Calculated properties

Calculations on hexagonal TmPtAs (space group P6$_{3}$/mmc) with DFT-r2SCAN yield a N(E$_{F}$) of 0.20 per eV per atom.
With DFT-r2SCAN, we obtain for tetragonal YSc$_{2}$Pt$_{3}$ (space group P4/mmm) a wavelength at the reflectance minimum of 400 nm and a reflectance at the local minimum of the reflection spectrum of 20 %.
With DFT-r2SCAN, we obtain for cubic TiCoIrIn (space group F$\bar{4}$3m) a relative change in magnetic moment per unit volumetric strain, (dM/M)/(dV/V) of 0.99 and a bulk modulus −V(∂P/∂V) of 186 GPa.
Calculations on Ca5LaAu6 (space group Cmmm) with DFT-r2SCAN yield a number of electrons in occupied 5d states per La atom of 2.8, a DOS-weighted average of E − E$_{F}$ over occupied La 5d states of -2.44 eV, a number of electrons in occupied 4f states per La atom of 0.2, a DOS-weighted average of E − E$_{F}$ over occupied La 4f states of -2.59 eV, a number of electrons in occupied 5d states per Au atom of 9.8 and a DOS-weighted average of E − E$_{F}$ over occupied Au 5d states of -4.75 eV.
Calculations on monoclinic K$_{2}$NaBAs$_{2}$ (space group C2/m) with r²SCAN+rVV10 yield a V/N of 29 Å^3/atom.
Calculations on orthorhombic Pt$_{2}$GaCrO$_{8}$ (space group Cmmm) with DFT-r2SCAN yield a relative change in magnetic moment per unit volumetric strain, (dM/M)/(dV/V) of 2.12 and a bulk modulus −V(∂P/∂V) of 241 GPa.
Calculations on tetragonal HfRhPtAl (space group I$\bar{4}$m2) with DFT-r2SCAN yield an average Bader volume per Hf atom of 12.1 Å^3, an average Bader volume per Rh atom of 19.7 Å^3, an average Bader volume per Pt atom of 23.3 Å^3 and an average Bader volume per Al atom of 7.9 Å^3.
Calculations on orthorhombic Mg$_{5}$Sn$_{2}$Si$_{2}$ (space group Cmce) with DFT-r2SCAN yield a N(E$_{F}$) of 0.16 per eV per atom.